formula	system	theory	remark	contribution of the assigned motion to the band [%]
α-cristobalite SiO2(101) surface with 4.9 single silanol groups per nm²	band of the Ru-O stretch of O bonded to C and Ru (mixed with the skeletal bend at Ru bonded to four O; one mode per cell) at the reacting site after the step O-Ru(C5H5)* + HCOOH → O-Ru(O2CH)* + CpH (earlier: RuCp2 binds at O-H and loses Cp as CpH), 1.6 nm² supercell	r2SCAN+rVV10	the product may have lower forms; less sure, as it couples to atoms that were held	52
β-Si3N4(0001) functionalized with NH2 at 6.0/nm² and NH at 6.0/nm²	band of the symmetric Ru-C stretch of CH bonded to two C and Ru (mixed with the skeletal bend at Ru bonded to five C and N; one mode per cell) at the reacting site after the step N-H* + Ru(EtCp)(dmpd) → N-Ru(EtCp)* + Hdmpd (dmpd = 2,4-dimethylpentadienyl), 1.5 nm² supercell	r2SCAN+rVV10	the product may have lower forms; less sure, as it couples to atoms that were held	31
hydroxylated α-Al2O3(0001) (15.3 bridging OH/nm²)	band of the rock of CH3 bonded to N (mixed with the bend of OH bonded to two Al; antisymmetric N-C stretch of CH3 bonded to N; the 2nd highest in wavenumber of 3 such; 2 modes per cell) at the reacting site after the step O-H* + SiMe2(NMe2)2 → O-SiMe2(NMe2)* + HNMe2, 1.4 nm² supercell	r2SCAN+rVV10	the product may have lower forms	55
bare Ir(111)	band of the in-plane vibration of H bonded to three Ir (the highest in wavenumber of 3 such; 2 modes per cell) at the reacting site after the step SiH3* → SiH2* + H* (earlier: SiH4 dissociates at its bond to H), 1.0 nm² cell	r2SCAN+rVV10	one H had left the Si atom beforehand, which the equation doesn't show; the product may have lower forms	73
hydroxylated m-HfO2(-111) surface (OH coverage: 2.3 nm⁻² terminal, 2.3 nm⁻² bridging)	band of the bend of CH bonded to two C (mixed with the C-C stretch of CH bonded to two C; the 2nd highest in wavenumber of 9 such; one mode per cell) at the reacting site after the step OH* + aniline → NHPh* + H2O, 1.3 nm² supercell	r2SCAN+rVV10	the product may have lower forms	55
AlN(10-10), with one NH2 on each top Al and one H on each top N	band of the bend of NH bonded to Al and Hf (mixed with the bend of NH bonded to three Al; the higher in wavenumber of 2 such; one mode per cell) at the reacting site before the step N-H* + N-Hf(NH2)3* → (N)2Hf(NH2)2* + NH3 (earlier: HfCl4 binds at N-H and loses Cl as HCl, then NH3 replaces the grafted group's Cl with NH2, releasing HCl (three times)), 0.9 nm² cell	r2SCAN+rVV10	-	35
clean (110) surface of molybdenum	band of the up-and-down vibration of H bonded to three Mo (mixed with the in-plane vibration of H bonded to three Mo; one mode per cell) at the reacting site before the step NMe2* + H* → HNMe2 (earlier: HNMe2 dissociates at a bond to H), 1.1 nm² supercell	r2SCAN+rVV10	-	64
clean (110) surface of tungsten	band of the rock of CH3 bonded to C (mixed with the C-C stretch of CH3 bonded to C; the lower in wavenumber of 2 such; one mode per cell) at the reacting site after the step EtSH → SEt* + H* (EtSH dissociates at a bond to H), 1.1 nm² supercell	r2SCAN+rVV10	the product may have lower forms	48